Crystal	System	Theory	Remark	Result
a-Ta0.75La0.25O2.25	-	r2SCAN+rVV10	a learned potential made the glass; this method failed its lab check; its conductivities tend to be low	thermal conductivity at room temperature from Allen-Feldman theory 0.689 W/m-K; thermal diffusivity coefficient at room temperature 0.307 mm²/s
a-Al0.49Si0.32P0.19O1.85	-	r2SCAN+rVV10	a learned potential made the glass	dens. 2.547 g cm⁻³; modulus of elasticity 85.267 GPa; mean coordination of the cations 4.151; bond length (mean) 1.686 Å; energy of formation from the elements -2.950 eV atom⁻¹
W0.71Zr0.29 metallic glass	-	r2SCAN	a learned potential made the glass; some cells are partly ordered; not converged	Seebeck coefficient (300 K) 1.2 μV K⁻¹
a-Nb0.61Ti0.39O2.305	-	r2SCAN+rVV10	a learned potential made the glass	mass density ρm 4.30 g cm⁻³
amorphous Si66Al27P7 oxide	-	r2SCAN+rVV10	a learned potential made the glass	dens. 2.307 g cm⁻³; modulus of elasticity 68.892 GPa; mean coordination of the cations 4.019; bond length (mean) 1.649 Å; energy of formation from the elements -2.943 eV atom⁻¹
a-Si0.87Zr0.13O2	-	r2SCAN+rVV10	a learned potential made the glass; the cells have voids	vibrational specific heat (harmonic, T = 500 K) 0.869 J/(g K); vibrational specific heat (harmonic, T = 600 K) 0.924 J/(g K)
a-Sn0.57Zn0.27Mg0.16O1.57	-	r2SCAN+rVV10	a learned potential made the glass	average Z*(Mg) 2.12 e; average Z*(O) -2.04 e; average Z*(Sn) 3.98 e; average Z*(Zn) 2.18 e
amorphous Sn74In15Zn11 oxide	-	r2SCAN+rVV10	a learned potential made the glass; this method failed its lab check; its conductivities tend to be low	thermal conductivity at room temperature from Allen-Feldman theory 0.815 W/m-K; thermal diffusivity coefficient at room temperature 0.327 mm²/s
a-Al0.59Sc0.34Hf0.07O1.535	-	r2SCAN+rVV10	a learned potential made the glass	average Z*(Al) 2.85 e; average Z*(Hf) 4.73 e; average Z*(O) -2.10 e; average Z*(Sc) 3.58 e
a-AlBZrOxNy (Al:B:Zr = 70:25:5, O:N = 77:23)	-	r2SCAN+rVV10	a learned potential made the glass	vibrational specific heat (harmonic, T = 100 K) 0.220 J/(g K); vibrational specific heat (harmonic, T = 150 K) 0.384 J/(g K); vibrational specific heat (harmonic, T = 200 K) 0.531 J/(g K); vibrational specific heat (harmonic, T = 250 K) 0.655 J/(g K); vibrational specific heat (harmonic, T = 300 K) 0.756 J/(g K); vibrational specific heat (harmonic, T = 400 K) 0.902 J/(g K)
a-As0.28Sb0.06Te0.52Se0.14	-	r2SCAN+rVV10	a learned potential made the glass	high-frequency dielectric constant 14.4; ε(0) 30.1
a-Ge0.11Te0.08Se0.81	-	r2SCAN+rVV10	a learned potential made the glass	high-frequency dielectric constant 7.92; ε(0) 11.0
amorphous Zn53In34Al13 oxide	-	r2SCAN+rVV10	a learned potential made the glass; this method failed its lab check; its conductivities tend to be low	kAF (T = 100 K) 0.430 W/m-K; kAF (T = 150 K) 0.557 W/m-K; kAF (T = 200 K) 0.643 W/m-K; kAF (T = 250 K) 0.702 W/m-K; kAF (T = 400 K) 0.790 W/m-K; kAF (T = 500 K) 0.816 W/m-K
a-SiLaOxNy (Si:La = 78:22, O:N = 36:64)	-	r2SCAN+rVV10	a learned potential made the glass	dens. 3.842 g cm⁻³; modulus of elasticity 135.280 GPa; mean coordination of the cations 4.612; bond length (mean) 1.997 Å; energy of formation from the elements -1.912 eV atom⁻¹
amorphous Fe62B21Ga17	-	r2SCAN	a learned potential made the glass	vibrational specific heat (harmonic, T = 500 K) 0.482 J/(g K); vibrational specific heat (harmonic, T = 600 K) 0.490 J/(g K)
amorphous B-Si-O (cation ratio B:Si = 53:47)	-	r2SCAN+rVV10	a learned potential made the glass	high-frequency dielectric constant 2.13; ε(0) 3.55
a-Zn0.35In0.26Si0.26Hf0.13O1.52	-	r2SCAN+rVV10	a learned potential made the glass	high-frequency dielectric constant 3.62; ε(0) 12.6
amorphous As7Ge7S43Te43	-	r2SCAN+rVV10	a learned potential made the glass	vibrational specific heat (harmonic, T = 100 K) 0.211 J/(g K); vibrational specific heat (harmonic, T = 150 K) 0.251 J/(g K); vibrational specific heat (harmonic, T = 200 K) 0.273 J/(g K); vibrational specific heat (harmonic, T = 250 K) 0.286 J/(g K); vibrational specific heat (harmonic, T = 300 K) 0.294 J/(g K); vibrational specific heat (harmonic, T = 400 K) 0.303 J/(g K)
a-Sn0.74Si0.26O2	-	r2SCAN+rVV10	a learned potential made the glass	amorphous limit of thermal conductivity (Cahill–Pohl) at room temperature 0.94 W/m-K; high-temperature k_min from the Cahill model 1.0 W/m-K; longitudinal sound velocity 4.98 km/s; shear wave velocity 2.70 km/s
a-Al0.65Ti0.19Hf0.16O1.675	-	r2SCAN+rVV10	a learned potential made the glass	mass density ρm 4.67 g cm⁻³
amorphous Ta41Hf27Zr27Al5 oxide	-	r2SCAN+rVV10	a learned potential made the glass	mass density ρm 7.58 g cm⁻³
a-O0.6667Zr0.1667Si0.1667	interstitial O (O_{i}), site-averaged	HSE06	this method failed its lab check; a learned potential made the glass	effective correlation energy U_eff at q = 0 1.44 eV; effective correlation energy U_eff at q = -1 -1.19 eV
a-Sn0.8Zr0.14Ge0.06O2	-	r2SCAN+rVV10	a learned potential made the glass	amorphous limit of thermal conductivity (Cahill–Pohl) at room temperature 0.98 W/m-K; high-temperature k_min from the Cahill model 1.1 W/m-K; longitudinal sound velocity 5.33 km/s; shear wave velocity 2.74 km/s
a-SiYOxNy (Si:Y = 59:41, O:N = 77:23)	-	HSE06	a learned potential made the glass	computed Eg (with band tails) 4.736 eV
a-Si0.4Al0.3Sc0.17La0.13O1.7	-	HSE06	a learned potential made the glass	computed Eg (with band tails) 5.767 eV
a-Si0.71Al0.23B0.06O1.855	-	r2SCAN+rVV10	a learned potential made the glass	high-frequency dielectric constant 2.24; ε(0) 4.46
a-Te0.6Sb0.4	-	r2SCAN+rVV10	a learned potential made the glass; this method failed its lab check; its conductivities tend to be low	thermal conductivity at room temperature from Allen-Feldman theory 0.164 W/m-K; thermal diffusivity coefficient at room temperature 0.143 mm²/s
a-SiZrBOxNy (Si:Zr:B = 77:15:8, O:N = 45:55)	-	r2SCAN+rVV10	a learned potential made the glass	high-frequency dielectric constant 3.67; ε(0) 8.59
a-Si–N–H (69 at.% Si, 16 at.% N and 15 at.% H, mass density 2.211 g cm⁻³)	-	r2SCAN+rVV10	a learned potential made the glass	amorphous limit of thermal conductivity (Cahill–Pohl) at room temperature 1.1 W/m-K; high-temperature k_min from the Cahill model 1.4 W/m-K; longitudinal sound velocity 7.33 km/s; shear wave velocity 4.32 km/s
a-Ti0.69Nb0.2Si0.06La0.05O2.075	-	r2SCAN+rVV10	a learned potential made the glass	amorphous limit of thermal conductivity (Cahill–Pohl) at room temperature 1.1 W/m-K; high-temperature k_min from the Cahill model 1.2 W/m-K; longitudinal sound velocity 5.73 km/s; shear wave velocity 3.13 km/s
amorphous Si3N4	interstitial Co	HSE06	this method failed its lab check in oxides; a learned potential made the glass	site-to-site standard deviation of the ε(+2/+1) transition level relative to the valence band maximum 0.38 eV; site-to-site standard deviation of the ε(+1/0) transition level relative to the valence band maximum 0.37 eV
a-Ge0.05Te0.76Se0.19	-	r2SCAN+rVV10	a learned potential made the glass; its conductivities tend to be high	amorphous limit of thermal conductivity (Cahill–Pohl) at room temperature 0.23 W/m-K; high-temperature k_min from the Cahill model 0.23 W/m-K; longitudinal sound velocity 2.14 km/s; shear wave velocity 1.15 km/s